DFT results

one Ta dopant at a first-layer Rh lattice site of the Rh(100) slab
functional: r2SCAN+rVV10 on rescaled rev-vdW-DF2 geometries
remark: the same calculation in rev-vdW-DF2 missed its lab check on pure metals
substitution energy (Ta taken from solid Ta, Rh returned to solid Rh): -1.53 eV
segregation energy (from the like site 3.7 Å deep, negative if this site is favored): 0.42 eV

a-InGaZnO₄ obtained at a quenching rate of 270 K ps⁻¹, O atom (bonded to 1 Ga and 3 Zn; 2.76 Å from the defect) at interstitial H (charge -1; as H on metal; nearest metals Zn at 1.6 Å, In at 1.9 Å, Zn at 2.9 Å, In at 3.1 Å and Ga at 3.2 Å)
functional: r²SCAN
remark: such values missed their lab check; a learned potential made the glass; usually not the lowest form at this charge
quadrupole coupling C_Q of ¹⁷O: 3.25 MHz
field-gradient asymmetry η: 0.20

fluorosilicate glass (SiOF) with 7% F (modelled as Si36F8O68), one Ar atom, at one cell's lowest site, centred 3.13 Å from the nearest atom of the undisturbed glass, closest contact Ar to O 3.19 Å
functional: rev-vdW-DF2 on r2SCAN+rVV10 geometries
remark: not checked against measurements; the glass is a bond-switching model
solution energy (from the free gas, negative if bound): -0.22 eV

gaseous HfCl3, name: hafnium trichloride
functional: ωB97X-D3(BJ)
zero-point energy: 0.086 eV

wurtzite aluminium nitride (space group P6₃mc), phosphorus-on-aluminum substitution, neutral defects, 1 × 10²⁰ cm⁻³, directionally averaged
functional: r2SCAN + T-matrix and Boltzmann transport
remark: this method missed its lab check
reduction of the lattice thermal conductivity at 300 K: 59 %
added thermal resistivity at 300 K: 4.3 m K/kW

4H-SiC (space group P63mc), Au on Si's site, 4H polytype, hexagonal (h) Si site, charge -1, 2 unpaired electrons
functional: GGA-PBEsol
remark: its small supercell probably lowers the symmetry; from a small supercell, whose images affect the defect strongly; rough, as its distortion may be an artifact of one k-point; the force constants are rough; sensitive to a small gap between the defect's levels
stretching force constant between Au and C (the nearest C): 8.9 eV/Å²
stretching force constant between Au and C (the 2nd nearest C): 7.9 eV/Å²
stretching force constant between Au and C (the 3rd nearest C): 7.4 eV/Å²
stretching force constant between Au and C (the 4th nearest C): 7.0 eV/Å²

TaN (space group P-6m2), free-standing 0.51 nm thick (10-10) film, 4 atomic layers, unlike faces with the top one Ta-terminated, 300 K, current along [1-210]
functional: PBEsol + non-self-consistent spin-orbit coupling on rescaled r2SCAN geometries
remark: not checked against measurements; a lower magnetic state may have been missed
ballistic conductance per width: 5.34 G₀/nm
ballistic conductance per cross-sectional area: 0.816 ×10¹⁵ S/m²
ratio to the bulk's ballistic conductance per area: 43.0
ratio to the bulk's conductivity (at the same constant relaxation time): 50.4

β-gallia, carbon-on-oxygen substitution, O site with CN = 3 (two neighbors are tetrahedral Ga), charge 0, C off-center after relaxation, direction-averaged
functional: HSE06 (partly with r2SCAN force constants) + T-matrix and Boltzmann transport
remark: the same calculation in r2SCAN missed its lab check
lattice thermal conductivity at 300 K (1e17 defects/cm³): 16.2 W/(m K)
lattice thermal conductivity at 300 K (1e18 defects/cm³): 16.2 W/(m K)
lattice thermal conductivity at 300 K (1e19 defects/cm³): 16.0 W/(m K)
lattice thermal conductivity at 300 K (1e20 defects/cm³): 14.6 W/(m K)
lattice thermal conductivity at 300 K (1e21 defects/cm³): 9.90 W/(m K)

amorphous TiO2 with 4.1 OH per nm², reaction [C2H5O]* + HfCl4 → Cl* + [C2H5O]HfCl3 at a full inhibitor layer of ethanol (bound by EtOH + OH* → C2H5O* + H2O; 4.1 per nm²), less one molecule per cell,, 1.46 nm² cell
functional: rev-vdW-DF2//r2SCAN+rVV10
remark: not checked against measurements; one patch of a glass that a learned potential made
reaction energy (from the separated reactants to the separated products): -0.12 eV

gas-phase dissociation SnMe3(OSiH3) → SnMe3 + SiH3O
functional: B2GP-PLYP-D3(BJ)//ωB97X-D3(BJ)
remark: not checked against measurements
bond dissociation energy at 0 K: 4.47 eV

amorphous HfO2 with 6.7 OH per nm², surface Hf atom (bonded to 7 O; 2.5 Å below the adsorbate-free surface's top heavy atom) beside intact adsorbed AlMe3, coverage 0.84 per nm²
functional: HSE06 ΔSCF on r2SCAN+rVV10 geometries
remark: its lab check passed, but had no case like this; one small patch, and a learned potential made the glass; a bond of the surface opens; less sure for a transition metal in a compound
core-level Hf 4f7/2 binding-energy shift (relative to the substrate's own line): 0.68 eV

amorphous In-Ga-Zn oxide (In:Ga:Zn = 1:1:2), O atom (bonded to 1 Ga and 3 Zn; 3.52 Å from the defect) at an O vacancy (charge +2; the missing O was bonded to 1 In, 1 Ga and 2 Zn; nearest metals Zn at 1.8 Å, In at 2.3 Å, Zn at 2.5 Å, Zn at 3.0 Å and Ga at 3.1 Å)
functional: LAK on r2SCAN geometries
remark: such values missed their lab check; a learned potential made the glass; includes a lasting rearrangement of the glass
quadrupole coupling C_Q of ¹⁷O: -2.55 MHz

H-terminated Si(001)-(2×1) apart from the reaction site, with one Ge atom in the nearest equivalent top-layer site not bonded to the reaction site, reaction SiH2Cl2(g) → SiH2Cl* + Cl* (dissociative adsorption) at the two atoms of one dimer (bare Si and bare Si), 2.36 nm² supercell
functional: r2SCAN+rVV10
length of the new Si-Si bond in the product: 2.35 Å
length of the new Cl-Si bond in the product: 2.08 Å

gaseous BBrI2, name: bromodiiodoborane
functional: ωB97M-V//ωB97X-D3(BJ)
B 2p share of the extra electron's orbital in the relaxed anion: 40 %
I 5p share of the extra electron's orbital in the relaxed anion: 23 %
B 2s share of the extra electron's orbital in the relaxed anion: 15 %
Br 4p share of the extra electron's orbital in the relaxed anion: 10 %
share of the extra electron's orbital in the relaxed anion that lies outside the free atoms' occupied shells: 13 %
root-mean-square radius of the extra electron's orbital in the relaxed anion: 2.1 Å

pseudomorphic Ni on Mo(110)
functional: GGA-PBEsol
remark: the same calculation in r2SCAN+rVV10 missed its lab check on wetting
energy per atom to add monolayer 1 from the unstrained bulk metal (negative if it wets): -0.24 eV
energy per atom to add monolayer 2 from the unstrained bulk metal: 0.49 eV
energy per atom to add monolayer 3 from the unstrained bulk metal: 0.33 eV
change in surface energy from the first monolayer, against the bulk metal: -0.57 J/m²
binding energy per atom of the first monolayer against free atoms (positive if bound): 5.70 eV
energy per atom to bury the first monolayer under the substrate's top layer: 0.65 eV

isolated neutral Li–Tl atom pair, lowest state found, referenced to the free atoms
functional: scalar-relativistic CCSD(T)
remark: not checked against measurements; lacks spin-orbit coupling, which matters here
interaction energy (1.3 Å apart): 12.91 eV
interaction energy (1.4 Å apart): 8.937 eV
interaction energy (1.5 Å apart): 6.194 eV
interaction energy (1.6 Å apart): 4.276 eV
interaction energy (1.8 Å apart): 1.988 eV
interaction energy (2 Å apart): 0.765 eV

amorphous SiO2 with 4.1 Si-CH3 per nm², reaction MoCl5 → MoCl4* + Cl* (opening one of the surface's Si-O bonds), 1.45 nm² cell, gas at 10 Pa
functional: transition-state theory on HSE06-D3(BJ)//r2SCAN+rVV10
remark: r2SCAN+rVV10 missed its lab check on sticking probabilities; may include the release of crowding strain; one patch of a glass that a learned potential made; the slab may have a lower form; with estimated vibrations
log10 of the rate constant of the reaction from the adsorbed state in s⁻¹ (250 °C): -6.0

CF₂ on a GaN(0001) slab with OH on three out of four top Ga atoms and H₂O on the others, molecularly adsorbed at 0.95 per nm²
functional: ωB97M-V//r2SCAN+rVV10
remark: not checked against measurements; the slab has an unscreened polarization field; the surface is metastable, as it has a lower form; at best metastable, as a reacted form is lower in r2SCAN+rVV10
adsorption energy (negative if bound): -0.47 eV

pseudomorphic Cu film on Mo(100), 3 monolayers
functional: r2SCAN+rVV10
remark: the slab's magnetism may be an artefact
work function: 4.66 eV
shortest distance from the first layer to substrate Mo: 2.65 Å
Bader charge per atom of the first layer: -0.23 e
magnitude of the top layer's Hirshfeld spin moment per atom: 0.00 μB
top layer's d-band centre relative to the Fermi level: -2.05 eV

polar o-phase (Pca21) Hf₀.₅Zr₀.₅O₂ (100) film with 5 layers of metal ions and vacuum on both sides, [001] polar axis, Hf and Zr on alternating atomic planes, pristine surfaces
functional: r2SCAN+rVV10
remark: not checked against measurements
mean bond length of O bound to 2 cations (at the polarization's negative face): 2.02 Å
mean Bader charge of O bound to 2 cations (at the polarization's negative face): -1.27 e
mean bond length of O bound to 3 cations (at the polarization's negative face): 2.08 Å
mean Bader charge of O bound to 3 cations (at the polarization's negative face): -1.31 e
mean bond length of O bound to 4 cations (at the polarization's negative face): 2.23 Å
mean Bader charge of O bound to 4 cations (at the polarization's negative face): -1.35 e

pseudomorphic Zr overlayer on clean TaC(100)
functional: RPBE
remark: the same calculation in r2SCAN+rVV10 missed its lab check on wetting
energy per atom to add monolayer 1 from the unstrained bulk metal (negative if it wets): -0.23 eV
energy per atom to add monolayer 2 from the unstrained bulk metal: 0.01 eV
energy per atom to add monolayer 3 from the unstrained bulk metal: 0.01 eV
change in surface energy from the first monolayer, against the bulk metal: -0.38 J/m²
binding energy per atom of the first monolayer against free atoms (positive if bound): 5.89 eV

otherwise H-passivated Si(111) surface, reaction GeH4(g) → GeH3* + H* (dissociative adsorption) at two neighbouring top atoms (bare Si and bare Si), 1.15 nm² supercell
functional: transition-state theory on rev-vdW-DF2//r2SCAN+rVV10
remark: r2SCAN+rVV10 missed its lab check on barriers
log10 of the rate constant of crossing the barrier in s⁻¹ (from the adsorbed state, 1000 °C): 11.1

NH₂N* dissociation to NHN* and H* on the Mo/N termination of β-Mo₂N(001)
functional: optB88-vdW//rev-vdW-DF2
remark: not checked against measurements
reaction energy (each species adsorbed separately): -0.67 eV

clean amorphous Al₂O₃ surface, reaction Al* + HCOOH(g) → Al(HCOO)* + H* (on O) at a top Al atom (originally bonded to 3 O), 1.11 nm² supercell
functional: ωB97M-V//r2SCAN+rVV10
remark: not checked against measurements; one patch of a glass that a learned potential made
reaction energy of the ligand's uptake: -2.78 eV

H₃PO₄-induced splitting of SiF₃-OSi(OH)₃ (SiO₂ model cluster) at its Si–O bond with H₃O⁺ as co-reactant under aqueous conditions, 3 extra explicit H2O, [preassociated etchant] = 1 M, associative mechanism
functional: ωB97M-V/SMD//B3LYP-D4
remark: this method missed its lab check; a structure keeps a stray imaginary mode; the vibrations don't confirm a saddle
electronic energy of the third transition state relative to the separated reactants (H transfer): -35.7 kJ/mol

gas-phase reaction AlMe2(OMe) → AlMe(OMe) + Me
functional: ωB97M-V//PBE0-D3(BJ)
remark: not checked against measurements
bond dissociation enthalpy at 298 K: 356.5 kJ/mol
Gibbs energy of reaction at 298 K and 1 bar: 312 kJ/mol
Gibbs energy of reaction at 500 K and 1 bar: 281 kJ/mol
Gibbs energy of reaction at 700 K and 1 bar: 250 kJ/mol

zinc-blende indium(III) arsenide (space group F4̄3m), palladium-on-indium substitution
functional: HSE
distance from the Pd atom to its nearest neighbour, As (charge 0): 2.46 Å
displacement of the Pd atom from the lattice site (charge 0): 0.05 Å

magnesium-doped InP (F-43m) with a dopant concentration of 3.1×10²⁰ atoms/cm³ (1.56% of the indium replaced), periodic dopant array, charge state q = 0, cell fixed to the undoped r2SCAN+rVV10 lattice, no SOC
functional: LAK on r2SCAN geometries
remark: not checked against measurements
number of free holes per dopant: 1

interstitial H in amorphous In-Ga-Zn oxide (In:Ga:Zn = 1:2:1), 171-atom sample no. 6
functional: DD-PBE0 + transition-state theory with r2SCAN prefactors
remark: a learned potential made the glass; the activation energy is too high, to judge by measurements
activation energy of the defect's diffusivity (charge +1, 100 to 400 °C): 1.22 eV
log10 of the diffusivity's Arrhenius prefactor in cm²/s (charge +1, 100 to 400 °C): -1.7

the reaction MoO* → Mo* + O* on Si-terminated Mo5Si3(110)
functional: harmonic transition-state theory on RPBE//rev-vdW-DF2
remark: the saddle has no imaginary mode on a rigid slab
log10 of the forward rate constant in s⁻¹ (200 °C): 2.2
log10 of the forward rate constant in s⁻¹ (300 °C): 3.9
log10 of the forward rate constant in s⁻¹ (400 °C): 5.2
log10 of the backward rate constant in s⁻¹ (300 °C, per site at unit coverages): 9.0

tin-doped HfO₂ in the polar Pca2_1 phase, Sn on 6.25% of cation sites, unstressed, one Hf₃₀Sn₂O₆₄ SQS, uniform polarization inversion, polar → tetragonal → reversed polar
functional: GGA-PBEsol
remark: the same calculation in r2SCAN+rVV10 missed its lab check; real films switch at far lower fields
intrinsic coercive field from the path's steepest slope (forward): 16.4 MV/cm
intrinsic coercive field from the path's steepest slope (backward): 21.5 MV/cm

isolated neutral Mn–Os atom pair, lowest state found, referenced to the free atoms
functional: scalar-relativistic MP2
remark: not checked against measurements; lacks spin-orbit coupling, which matters here
interaction energy (1 Å apart): 131.7 eV
interaction energy (1.1 Å apart): 76.54 eV
interaction energy (1.2 Å apart): 43.13 eV
interaction energy (1.8 Å apart): 2.664 eV
interaction energy (2 Å apart): 1.012 eV